First-principles data

Q: What does HSE06 on r²SCAN+rVV10 geometries give for a free-standing (100) film of 6 cation layers cut from antipolar orthorhombic (Pbca) Hf0.5Zr0.5O2 (indexed on a 10.0 × 5.2 × 5.1 Å cell, Hf and Zr in alternate planes, with 3 H2O taken up on each face per 27 Å² cell) (remark: not checked against measurements)?
A: The energy relative to the bulk monoclinic (P21/c) phase and free H2O at 0 K is -28.2 meV per cation and the energy of the crystal that it was cut from relative to the bulk monoclinic (P21/c) phase is 55.4 meV per cation.

Q: What does LDA on r²SCAN+rVV10 geometries give for a vacuum-separated ZrO2 (101) slab containing 8 cation planes and constructed from the nonpolar orthorhombic structure (space group Pbcn) (indexed with a = 5.0 Å, b = 5.6 Å, c = 5.2 Å, coverage of 2 H2O per 41 Å² on each surface) (remark: not checked against measurements; the Pbcn crystal isn't quite a minimum; it may have no barrier to the lower form; only metastable)?
A: The energy relative to the bulk monoclinic (P21/c) phase and free H2O at 0 K is 218.8 meV per cation.